Simulation summary

| compound | symmetry | method | distance to the convex hull [meV/atom] | cohesive energy [eV/atom] | density ρ [g/cc] |
|---|---|---|---|---|---|
| C19H17NS | P-1 | r2SCAN+rVV10 | 176 | 5.10 | 1.38 |